compound & symmetry & theory & remark & energy of formation [eV per atom] \\
\hline
TaNi₄As₂ & #136 & GGA-PBE & - & -0.3 \\
PtCd₃Se₃Te & #123 & GGA-PBE & doubtful: it includes the strain energy of another functional's geometry & -0.2 \\
SrPbSn2O6 & I-42m & AM05 & doubtful: it includes the strain energy of another functional's geometry & -1.9 \\
Cr₂AlSbSe₆ & #146 & GGA-PBEsol & - & -0.5 \\
GeSnO₃ & #221 & WC & - & -1.1 \\
RbScSiO4 & P63 & LDA & doubtful: it includes the strain energy of another functional's geometry & -3.1 \\
La₈O₈STe₃ & #123 & GGA-PBEsol & - & -3.1 \\
In₃AlP₂Sb₂ & #38 & GGA-PBEsol & - & -0.1 \\
In₂GaAlN₄ & #8 & GGA-PBE & - & -0.3 \\
CoGaSn & #107 & PET-OMat-S (machine-learned potential) & - & 0.1 \\
BaSrV2S6 & P-6m2 & MACE-MPA-0 (machine-learned potential) & - & -1.3 \\
Mn9FeGa16 & R3m & GGA-PBE & - & 0.0 \\